{"formula": "Al2SeO6", "sg": "Pnnm", "case": "element: O", "xc": "r2SCAN-L", "derivative of the average ¹⁷O chemical shielding with respect to volume strain [ppm per %]": -5.72, "maximum span of the ¹⁷O chemical shielding tensor [ppm]": 370}
{"formula": "ZnZrNb2O8", "sg": "C2/c", "case": "element: O", "xc": "r2SCAN-L", "derivative of the average ¹⁷O chemical shielding with respect to volume strain [ppm per %]": -2.45, "maximum span of the ¹⁷O chemical shielding tensor [ppm]": 623}